First-principles data

Q: What does r2SCAN+rVV10 with the gap of HSE06, with independent particles give for CdZnSb2 [P212121]?
A: The film k at 193 nm is 2.28 and the index of refraction of the film at 193 nm is 0.89.

Task: estimate the r2SCAN, with independent particles result for In₅IrSr [P4/mmm, tetragonal].
Answer: film k at 193 nm 1.88 and index of refraction of the film at 193 nm 1.11

Task: estimate the r2SCAN, with independent particles result for Ir₂LaB₂ [Fddd, orthorhombic].
Answer: film k at 193 nm 1.87, index of refraction of the film at 193 nm 2.19 and layer thickness d (OD = 3, λ = 193 nm) 56 nm

Q: What does r2SCAN+rVV10, with independent particles give for In₄BiTe₃ [I4/mmm, tetragonal]?
A: The film k at 193 nm is 1.81, the index of refraction of the film at 193 nm is 1.21 and the layer thickness d (OD = 3, λ = 193 nm) is 61 nm.